Simulation summary

WMoS3Te in P3m1 / PET-MAD-S 1.6+D3(BJ) (machine-learned potential) (remark: without LO-TO splitting) / top optical phonon: 433 cm-1
ZrAlB4 in Pmmm, orthorhombic / PET-OMat-S (machine-learned potential) / bulk modulus: 187 GPa